Crystal, Space group, System, Method, Lowest optical phonon at the zone centre (negative if imaginary) [cm⁻¹]
ZnTe, P6422, -, DFT-LDA, 37.09
layered CoLiO₂, "R-3m, no. 166", -1.5% biaxial strain in the (11-20) plane, PET-MAD-S 1.6 (machine-learned potential), 241.4
ZrPbSr₂O₆, "Fm-3m, no. 225", at 2.5 GPa, r2SCAN meta-GGA, -192.8
NaFeN, P63mc, +0.5% biaxial strain in the (10-10) plane, PET-OMat-S+D3(BJ) (machine-learned potential), 53.29
VNbO₅, "Cc, no. 9", -, PET-OMat-S (machine-learned potential), 117.0
InBNP, R3m, -, DFT-LDA, 142.6
Sc₂InN₃, "P-3m1, no. 164", on the lattice of YSc2N3, MACE-MPA-0 (machine-learned potential), 80.37
SnCd₄SiO₈, "F-43m, no. 216", -, SevenNet-0+D3(BJ) (machine-learned potential), 58.91